Computed values

| Crystal | Space group | System | Method | Surface energy σ [J m⁻²] |
|---|---|---|---|---|
| strontium yttrium tantalate (Sr₂YTaO₆) | P2₁/c | (113̄) face | r2SCAN | 1.28 |
| L21 Fe₂TiAl | - | (331) face | r2SCAN | 2.25 |